HSE06 ΔSCF on r²SCAN+rVV10 geometries run on clean (001)-oriented monoclinic HfO₂ surface, C atom (bonded to 2 O and C, and to O of the surface) of intact adsorbed acetic acid, 0.95 nm⁻² coverage (remark: its lab check passed, but had no case like this; the surface is metastable, as it has a lower form; at best metastable, as a reacted form is lower; a bond of the surface opens) finished: C 1s binding energy (referenced to the vacuum level of the adsorbate-free surface, calibrated to one measured line) = 295.35 eV
PBEsol ΔSCF on r²SCAN+rVV10 geometries run on Mo(110), with half a layer of O in threefold hollows (2×1), C atom (bonded to H and 2 C; one of 5 alike) of intact adsorbed benzaldehyde, coverage 0.89 per nm² (remark: its lab check passed, but had no case like this) finished: binding energy of the C 1s photoemission line (zero at the Fermi level, calibrated using one measured line) = 283.94 eV
r²SCAN ΔSCF on r²SCAN+rVV10 geometries run on gaseous methylgallium (GaMe), C atom (bonded to 3 H and Ga), free molecule (remark: its lab check passed, but lacked some of these elements) finished: carbon 1s ionisation energy referred to the vacuum level and calibrated against one measured line = 289.28 eV, XPS chemical shift of C 1s vs. C bonded to 4 H in CH₄(g) = -1.56 eV, initial-state component of the C 1s binding energy shift with respect to C coordinated by 4 H atoms in gaseous CH₄ = -0.43 eV, final-state contribution to the C 1s core-level shift relative to C bonded to 4 H in gas-phase CH₄ = -1.13 eV
r²SCAN ΔSCF on r²SCAN+rVV10 geometries run on am-SiO₂ with a surface OH concentration of 4.1 per nm², C atom (in C3H9HfNO; bonded to 3 H and C) of the adsorbed product of the step (O)2Hf(NEtMe)2* + H2O → (O)2Hf(NEtMe)(OH)* + HNEtMe (earlier: Hf(NEtMe)4 binds at O-H and loses NEtMe as HNEtMe, then the grafted group loses NEtMe as HNEtMe to another O-H), 0.69 nm⁻² coverage (remark: its lab check passed, but had no case like this; one small patch, and a learned potential made the glass; the surface is metastable, as it has a lower form; the product may have lower forms) finished: C 1s binding energy (referenced to the vacuum level of the adsorbate-free surface, calibrated to one measured line) = 289.98 eV
PBEsol ΔSCF on r²SCAN+rVV10 geometries run on adsorbate-free β-Si₃N₄(0001), C atom (bonded to 3 H and Al) of intact adsorbed AlMe3, 0.67 nm⁻² coverage (remark: its lab check passed, but had no case like this; the surface is metastable, as it has a lower form; at best metastable, as a reacted form is lower) finished: C 1s binding energy (referenced to the vacuum level of the adsorbate-free surface, calibrated to one measured line) = 290.38 eV
r²SCAN ΔSCF on r²SCAN+rVV10 geometries run on Ru(0001) surface with a 1/4 ML p(2×2) oxygen adlayer in hcp hollow sites, C atom (in C8H10O2Ru; bonded to 2 H, C and Ru; one of 2 alike) of the adsorbed product of the step Ru(dmbd)(CO)3 → Ru(dmbd)(CO)2* + CO* (dmbd = 2,3-dimethylbutadiene), 0.99 nm⁻² coverage (remark: its lab check passed, but had no case like this; the product may have lower forms) finished: binding energy of the C 1s photoemission line (zero at the Fermi level, calibrated using one measured line) = 283.45 eV
PBEsol ΔSCF on r²SCAN+rVV10 geometries run on pristine p(2×2)-reconstructed Si(100) with buckled dimers, C atom (in C3H10NSi; bonded to 3 H and Si; one of 3 alike) of reacted SiMe3(NHSiMe3) (split into C3H9Si (on Si) and C3H10NSi (on Si)), 0.85 nm⁻² coverage (remark: its lab check passed, but had no case like this; other products may be lower) finished: C 1s binding energy (referenced to the vacuum level of the adsorbate-free surface, calibrated to one measured line) = 288.90 eV
PBEsol ΔSCF on r²SCAN+rVV10 geometries run on bare TiN(100), C atom (bonded to H and 2 C; one of 2 alike) of intact adsorbed CoCp(CO)2, coverage 0.86 per nm² (remark: its lab check passed, but had no case like this; partly dissociated, with a bond stretched by over 18%) finished: binding energy of the C 1s photoemission line (zero at the Fermi level, calibrated using one measured line) = 283.94 eV
r²SCAN ΔSCF on r²SCAN+rVV10 geometries run on amorphous Al₂O₃ bearing 7.2 fluorine atoms per square nanometer, C atom (bonded to 3 H and C) of intact adsorbed acetic acid, 0.90 nm⁻² coverage (remark: its lab check passed, but had no case like this; one small patch, and a learned potential made the glass; the surface is metastable, as it has a lower form) finished: C 1s binding energy (referenced to the vacuum level of the adsorbate-free surface, calibrated to one measured line) = 292.68 eV